- ordered Ga0.2Al0.8Sb(11-20) surface (space group R3m, rhombohedral), film thickness 6.5 Å: BLYP+D3 valence band maximum below the vacuum level 4.5 eV
- rock-salt ScSe(0 0 1) surface (space group Fm-3m, cubic), film thickness 10.8 Å: r2SCAN (remark: doubtful: it includes the strain energy of another functional's geometry) surface energy γ 0.3 J m-2
- SiZrO4 (space group I-4m2, tetragonal), ε_biaxial = -3.6%, strain plane (001) in the ordered-cell basis: WC computed maximum bandgap in the neighbourhood of the Fermi energy 3.272 eV, computed HOMO-LUMO gap 3.272 eV [lab value: unstrained SiZrO4 (body-centred tetragonal, I41/amd): band gap = 6.5 eV (approximate experimental value)]
- SnPb3S2Se2, two-dimensional crystal: PBEsol computed energy gap 1.4 eV
- hafnium molybdenum nitride (Hf3MoN4) (space group Pmn21, orthorhombic): LDA N(E) within ~0.4 eV of EF 0.384 states/eV per atom
- hafnium tantalum nitride (HfTaN2) (space group P-6m2, hexagonal): PET-MAD-S 1.6 (machine-learned potential) enthalpy of formation -1.6 eV/atom
- LiBa3N (space group P63/mmc), In substituting for Li, 1 in 6: r2SCAN a 8.165 Å, c lattice constant 6.850 Å, avg. dopant–NN distance (12 neighbors) 4.101 Å, volumetric strain based on volume per atom -2.764 %
- T′-phase La2CuO4(1 0 0) surface, film thickness 9.9 Å: PBEsol average distance from each atom to its closest neighbor 2.135 Å, extent of the slab's atomic coordinates along the surface normal 8.062 Å, closest atom–atom distance 1.860 Å
- ruthenium carbide (RuC2) (space group Pmmn, orthorhombic): r2SCAN N(E) within ~0.4 eV of EF 0.567 states/eV per atom
- Cs2TeSe2 (space group Cmc21, orthorhombic): PBE directional harmonic mean hole mass ⟨1/mh*⟩⁻¹ 1.615 mₑ, ΔE_mix vs. Cc Cs2Te3 and Cc Cs2Se3 -44.95 meV per atom
- tungsten telluride (WTe2), point defect Sb(W) in a sheet, 1/12 substitution: r2SCAN+rVV10 (remark: doubtful) total spin moment per cell 1 Bohr magnetons
- strontium cadmium zinc arsenide (SrCdZnAs2) (space group P3m1, trigonal), (11-20)-oriented surface, film thickness 8.6 Å: HSE06@PBE computed smallest valence-to-conduction band gap at the same k-point 1.197 eV
- gamma′-TaCo3(1 1 1) surface, film thickness 10.4 Å: LDA workfunction 5.2 eV
- W, film with its surfaces parallel to the (110) planes, ca. 11 Å thick, outermost tungsten exchanged for titanium: PBE N(E) within ~0.2 eV of EF 1.283 states/eV per atom, maximum atom-resolved spin moment 0.000 Bohr magnetons
- CaTe, (110) film, about 9 Å thick: PBEsol a 4.453 Å, lattice constant b 6.297 Å, average distance from each atom to its closest neighbor 3.046 Å, separation of the outermost nuclei along the surface normal 6.909 Å
- scandium aluminum oxide (ScAlO3) (space group R3c, rhombohedral), (11-20)-oriented surface, film thickness 10.2 Å: PBE computed energy gap 3.9 eV
- body-centered cubic Sr, point defect Cs(Sr), with 12.5% cesium: PBE (remark: doubtful: the average over energy may be far from the value at the Fermi level itself, and can even change the other way) N(E) within ~0.4 eV of EF 1.340 states/eV per atom
- ordered Cd0.25Hg0.25Mg0.125Zn0.375Se (space group Cm, monoclinic): PBE cell volume per atom 27 A^3/atom
- beryllium zinc cadmium telluride (BeZnCdTe3) (space group Cc, monoclinic): PET-OMAD-S (machine-learned potential) bulk modulus 48 GPa
- rock-salt ZrN(0 0 1) surface (space group Fm-3m, cubic), film thickness 11.4 Å: LDA workfunction 2.7 eV [lab value: ZrN (Fm-3m): work function = 3.9 eV]
- TiOBr (space group Pmmn, orthorhombic), two-dimensional crystal, number of layers: 1: LDA workfunction 5.1 eV
- Na2La2Sb2O (space group Imm2), (100) surface, 9.4 Å film: PBE EA 2.8 eV
- zirconium tin sulfide (ZrSnS4) (space group C2/m, monoclinic), two-dimensional crystal, 3-layer slab: r2SCAN+rVV10 cleaving energy 0.3 J m-2
- hafnium titanium sulfide (Hf2TiS6) (space group C2/m, monoclinic), two-dimensional crystal, number of layers: 1: r2SCAN EA 5.6 eV